Computed values

formula	system	functional	remark	result
a 3-atom In cluster on bare RuAl(110)	lowest flat-lying form	DFT (PBEsol)	-	min. d(In–In), intracluster 3.12 Å; nearest-neighbour distance to surface Ru 2.62 Å; Q_Bader of the cluster 0.71 e; sum of the Hirshfeld spin moments of the cluster atoms 0.0 Bohr magnetons; adhesion energy from a single-point free-cluster reference at the supported geometry (positive if bound) 7.71 eV
In_4 on clean β-Si3N4(0001)	lowest heaped or upright form	r2SCAN+rVV10	the surface is metastable, as it has a lower form	min. d(In–In), intracluster 2.92 Å; nearest-neighbour distance to surface N 2.18 Å; Q_Bader of the cluster 1.88 e; sum of the Hirshfeld spin moments of the cluster atoms 0.0 Bohr magnetons; adhesion energy from a single-point free-cluster reference at the supported geometry (positive if bound) 7.77 eV